First-principles data

1. Ba2 Pd1 S1 (R-3m): RPA@r2SCAN heat of formation -1.5 eV atom⁻¹